Computed values

r²SCAN run on Mg3InLa2PtLi (space group Cm) finished: volumetric mass density = 5.687 g cm⁻³, average nearest-neighbour interatomic distance = 2.826 Å, lattice parameter along the a axis = 9.141 Å, b = 16.41 Å, lattice parameter c = 5.673 Å, lattice parameter β (conventional cell) = 113.6 deg
HSE run on Ba2CdP2 (space group Ibam) finished: volumetric mass density = 4.866 g cm⁻³, average nearest-neighbour interatomic distance = 2.922 Å, lattice parameter along the a axis = 7.141 Å, b = 13.12 Å, lattice parameter c = 6.544 Å, average distance between P and its 2 nearest neighbours = 2.687 Å
r²SCAN run on BaSn2Ge (space group I-42m) finished: volumetric mass density = 6.279 g cm⁻³, average nearest-neighbour interatomic distance = 3.010 Å, lattice parameter along the a axis = 8.450 Å, lattice parameter c = 13.26 Å, average distance between Ge and its 5 nearest neighbours = 2.972 Å, average distance between Sn and its 5 nearest neighbours = 3.019 Å
GGA-PBEsol run on Ba3Mg6Cu2AgIn3 (space group Fmm2) finished: volumetric mass density = 4.780 g cm⁻³, average nearest-neighbour interatomic distance = 2.844 Å, lattice parameter along the a axis = 6.947 Å, b = 20.89 Å, lattice parameter c = 10.89 Å, average distance between Ag and its 5 nearest neighbours = 2.791 Å
HSE run on Be3HgMgZnTe6 (space group Cm) finished: volumetric mass density = 5.497 g cm⁻³, average nearest-neighbour interatomic distance = 2.536 Å, lattice parameter along the a axis = 43.06 Å, b = 4.221 Å, lattice parameter c = 7.301 Å, lattice parameter β (conventional cell) = 99.60 deg
r2SCAN+D3(BJ) run on SnWMoSe6 (space group Cm) finished: volumetric mass density = 7.166 g cm⁻³, average nearest-neighbour interatomic distance = 2.561 Å, lattice parameter along the a axis = 16.61 Å, b = 3.440 Å, lattice parameter c = 7.491 Å, lattice parameter β (conventional cell) = 109.2 deg
HSE run on Cd3Hg2SeS4 (space group Imm2) finished: volumetric mass density = 5.943 g cm⁻³, average nearest-neighbour interatomic distance = 2.563 Å, lattice parameter along the a axis = 4.213 Å, b = 21.06 Å, lattice parameter c = 5.957 Å, average distance between Se and its 4 nearest neighbours = 2.648 Å
GGA-PBEsol run on MnNi6Ga (space group P-6m2) (remark: doubtful) finished: volumetric mass density = 9.094 g cm⁻³, average nearest-neighbour interatomic distance = 2.469 Å
GGA-PBEsol run on Eu2Zn3In (space group Cm) finished: volumetric mass density = 7.637 g cm⁻³, average nearest-neighbour interatomic distance = 2.803 Å, lattice parameter along the a axis = 10.63 Å, b = 4.623 Å, lattice parameter c = 7.482 Å, lattice parameter β (conventional cell) = 133.4 deg
r²SCAN run on Ca2LaPt2 (space group I4/mmm) finished: volumetric mass density = 7.901 g cm⁻³, average nearest-neighbour interatomic distance = 2.924 Å, average distance between Ca and its 8 nearest neighbours = 3.034 Å
r²SCAN run on BaPbCu2Te4 (space group Imma) finished: volumetric mass density = 6.724 g cm⁻³, average nearest-neighbour interatomic distance = 2.776 Å, lattice parameter along the a axis = 6.836 Å, b = 6.846 Å, lattice parameter c = 20.73 Å, average distance between Ba and its 14 nearest neighbours = 3.751 Å
r²SCAN run on Fe13Sn2Ge (space group P4/mmm) finished: volumetric mass density = 8.352 g cm⁻³, average nearest-neighbour interatomic distance = 2.503 Å, lattice parameter along the a axis = 5.862 Å, lattice parameter c = 5.994 Å, average distance between Ge and its 8 nearest neighbours = 2.536 Å, average distance between Sn and its 8 nearest neighbours = 2.628 Å
HSE run on ordered Rb0.5K0.5CO (space group Cmcm) finished: volumetric mass density = 2.786 g cm⁻³, average nearest-neighbour interatomic distance = 1.751 Å, lattice parameter along the a axis = 5.767 Å, b = 12.97 Å, lattice parameter c = 5.757 Å, average distance between K and its 9 nearest neighbours = 2.970 Å
r²SCAN run on ordered Al0.125In0.25Ga0.625As0.875Sb0.125 (space group Pm) finished: volumetric mass density = 5.203 g cm⁻³, average nearest-neighbour interatomic distance = 2.494 Å, lattice parameter along the a axis = 7.140 Å, b = 4.122 Å, lattice parameter c = 13.78 Å, lattice parameter β (conventional cell) = 99.96 deg
GGA-PBEsol run on Ca4Co3NiO4 (space group Fmmm) finished: volumetric mass density = 4.523 g cm⁻³, average nearest-neighbour interatomic distance = 1.998 Å, lattice parameter along the a axis = 7.102 Å, b = 7.131 Å, lattice parameter c = 13.33 Å, average distance between Ni and its 2 nearest neighbours = 1.788 Å
r²SCAN run on TiPtS3O (space group Cm) finished: volumetric mass density = 5.356 g cm⁻³, average nearest-neighbour interatomic distance = 2.125 Å, lattice parameter along the a axis = 10.75 Å, b = 7.857 Å, lattice parameter c = 6.556 Å, lattice parameter β (conventional cell) = 127.3 deg
r²SCAN run on TaCu2Co3Al3 (space group Amm2) finished: volumetric mass density = 8.184 g cm⁻³, average nearest-neighbour interatomic distance = 2.459 Å, lattice parameter along the a axis = 2.781 Å, b = 11.87 Å, lattice parameter c = 6.955 Å, average distance between Cu and its 13 nearest neighbours = 2.666 Å
r²SCAN run on Rb2WClI3Br2 (space group Cm) finished: volumetric mass density = 4.693 g cm⁻³, average nearest-neighbour interatomic distance = 2.799 Å, lattice parameter along the a axis = 10.11 Å, b = 11.47 Å, lattice parameter c = 7.571 Å, lattice parameter β (conventional cell) = 131.4 deg
r²SCAN run on CaZn3In4N4 (space group I4mm) finished: volumetric mass density = 6.250 g cm⁻³, average nearest-neighbour interatomic distance = 2.191 Å, lattice parameter along the a axis = 4.454 Å, lattice parameter c = 20.13 Å, average distance between Ca and its 5 nearest neighbours = 2.268 Å, average distance between Zn and its 5 nearest neighbours = 2.240 Å
HSE run on MgAg2SnTe3Se (space group Cm) finished: volumetric mass density = 5.311 g cm⁻³, average nearest-neighbour interatomic distance = 2.677 Å, lattice parameter along the a axis = 8.862 Å, b = 8.974 Å, lattice parameter c = 7.804 Å, lattice parameter β (conventional cell) = 124.2 deg
r²SCAN run on YSc2Hf3CN5 (space group Cm) finished: volumetric mass density = 9.072 g cm⁻³, average nearest-neighbour interatomic distance = 2.248 Å, lattice parameter along the a axis = 5.623 Å, b = 9.725 Å, lattice parameter c = 5.657 Å, lattice parameter β (conventional cell) = 109.5 deg
r²SCAN run on NbIr3AlSi (space group I4/mmm) finished: volumetric mass density = 14.31 g cm⁻³, average nearest-neighbour interatomic distance = 2.567 Å, lattice parameter along the a axis = 4.082 Å, lattice parameter c = 20.18 Å, average distance between Al and its 8 nearest neighbours = 2.541 Å, average distance between Si and its 8 nearest neighbours = 2.542 Å
r²SCAN run on CuNi2AlTe4 (space group I-4) finished: volumetric mass density = 5.965 g cm⁻³, average nearest-neighbour interatomic distance = 2.500 Å, lattice parameter along the a axis = 5.842 Å, lattice parameter c = 11.72 Å, average distance between Cu and its 4 nearest neighbours = 2.555 Å, average distance between Ni and its 4 nearest neighbours = 2.468 Å
r²SCAN run on Y3ScPt4Ag4 (space group Cm) finished: volumetric mass density = 10.64 g cm⁻³, average nearest-neighbour interatomic distance = 2.806 Å, lattice parameter along the a axis = 9.046 Å, b = 11.12 Å, lattice parameter c = 5.245 Å, lattice parameter β (conventional cell) = 115.6 deg
GGA-PBEsol run on SrCaIr4In4 (space group Cmmm) finished: volumetric mass density = 10.42 g cm⁻³, average nearest-neighbour interatomic distance = 2.713 Å, lattice parameter along the a axis = 6.259 Å, b = 11.01 Å, lattice parameter c = 6.271 Å, average distance between Sr and its 16 nearest neighbours = 3.447 Å
r2SCAN+rVV10 run on Al3InB4Sb6As2 (space group Cm) finished: volumetric mass density = 5.139 g cm⁻³, average nearest-neighbour interatomic distance = 2.326 Å, lattice parameter along the a axis = 27.73 Å, b = 3.943 Å, lattice parameter c = 6.826 Å, lattice parameter β (conventional cell) = 104.2 deg
HSE run on RbK2TiCl6 (space group R-3) finished: volumetric mass density = 2.215 g cm⁻³, average nearest-neighbour interatomic distance = 2.668 Å, lattice parameter along the a axis = 7.839 Å, lattice parameter c = 17.93 Å, average distance between K and its 6 nearest neighbours = 3.206 Å, average distance between Rb and its 6 nearest neighbours = 3.258 Å
r²SCAN run on ordered AlZrTe0.5Se0.5 (space group P4mm) finished: volumetric mass density = 5.571 g cm⁻³, average nearest-neighbour interatomic distance = 2.688 Å, average distance between Te and its 9 nearest neighbours = 3.063 Å, average distance between Se and its 9 nearest neighbours = 3.024 Å
GGA-PBEsol run on FeAg4Pd2Cu2 (space group Cm) finished: volumetric mass density = 10.52 g cm⁻³, average nearest-neighbour interatomic distance = 2.614 Å, lattice parameter along the a axis = 11.22 Å, b = 3.922 Å, lattice parameter c = 8.137 Å, lattice parameter β (conventional cell) = 133.2 deg
r²SCAN run on ordered KIrTe1.5Se0.5 (space group Cm) finished: volumetric mass density = 7.138 g cm⁻³, average nearest-neighbour interatomic distance = 2.812 Å, lattice parameter along the a axis = 15.24 Å, b = 4.064 Å, lattice parameter c = 7.024 Å, lattice parameter β (conventional cell) = 98.62 deg
HSE run on ordered SrTe2.5Se0.5 (space group Cmm2) finished: volumetric mass density = 5.720 g cm⁻³, average nearest-neighbour interatomic distance = 2.886 Å, lattice parameter along the a axis = 10.95 Å, b = 11.05 Å, lattice parameter c = 4.279 Å, average distance from Te to the nearest atom = 2.699 Å
HSE run on MgCd2Se3 (space group Cc) finished: volumetric mass density = 4.795 g cm⁻³, average nearest-neighbour interatomic distance = 2.602 Å, lattice parameter along the a axis = 7.440 Å, b = 12.89 Å, lattice parameter c = 7.448 Å, lattice parameter β (conventional cell) = 109.5 deg